First-principles data

hexagonal Au₂Ca (P6/mmm) by r2SCAN meta-GGA → DOS(EF) (with SOC) 0.33 per eV per atom
orthorhombic PtPd₄Mn (Cmmm) by r2SCAN meta-GGA → DOS(EF) (with SOC) 0.72 per eV per atom
hexagonal GaPtNi₆ (P6̄m2) by r2SCAN meta-GGA → DOS(EF) (with SOC) 1.18 per eV per atom
trigonal Be₈RhTa₃ (P3m1) by r2SCAN meta-GGA → DOS(EF) (with SOC) 0.34 per eV per atom, cohesive energy with SOC 5.21 eV/atom
tetragonal Ga₂PtRuLa (P4/nmm) by r2SCAN meta-GGA → DOS(EF) (with SOC) 0.63 per eV per atom
rhombohedral GaAu₂CuSc₄ (R3̄m) by r2SCAN meta-GGA → DOS(EF) (with SOC) 0.61 per eV per atom
Sc4Pd15Bi (P4/mmm) by r2SCAN meta-GGA → DOS(EF) (with SOC) 0.46 per eV per atom
trigonal CuBi₄Te₇ (P3̄m1) by r2SCAN+rVV10 → DOS(EF) (with SOC) 0.59 per eV per atom
La2SbS (R-3m) by r2SCAN+rVV10 → DOS(EF) (with SOC) 0.45 per eV per atom
monoclinic Sn₄Ag₂Ca₃ (C2/m) by r2SCAN meta-GGA → DOS(EF) (with SOC) 0.37 per eV per atom
orthorhombic PdTa₄ (Fmmm) by r2SCAN meta-GGA → DOS(EF) (with SOC) 0.97 per eV per atom
monoclinic BiIrLa₃O (P2₁/m) by r2SCAN+rVV10 → DOS(EF) (with SOC) 0.73 per eV per atom
tetragonal SnAg₂Sr₂ (P4/mbm) by r2SCAN meta-GGA → DOS(EF) (with SOC) 0.41 per eV per atom
Ti5TaZn4 (P4/mmm) by r2SCAN meta-GGA → DOS(EF) (with SOC) 0.55 per eV per atom, cohesive energy with SOC 3.84 eV/atom
monoclinic Bi₂Ni₂Sr (P2₁/m) by r2SCAN meta-GGA → DOS(EF) (with SOC) 0.58 per eV per atom
monoclinic Zn₃Ir₂Ca₄ (C2/m) by r2SCAN meta-GGA → DOS(EF) (with SOC) 0.45 per eV per atom, cohesive energy with SOC 3.20 eV/atom